Calculated properties

According to PBE, sodium iron trifluoride (NaFeF3) [R-3, No. 148] has a formation energy of -2.23 eV per atom.
At the r2SCAN level, TlBa2CoO5 [P4/mmm] shows a formation energy of -1.83 eV per atom.